Calculated properties

When Cd4HgS4Te (No. 44) is calculated with PET-OMAD-S (machine-learned potential), the Voigt–Reuss–Hill shear modulus is 14.98 GPa, the Hill-averaged Young's modulus is 41.19 GPa, the Hill-averaged Poisson ratio is 0.375, the longitudinal wave velocity of the polycrystalline aggregate is 3.635 km s⁻¹, the polycrystalline transverse sound velocity is 1.627 km s⁻¹ and the elastic-constant Debye temperature T_D is 183.1 K.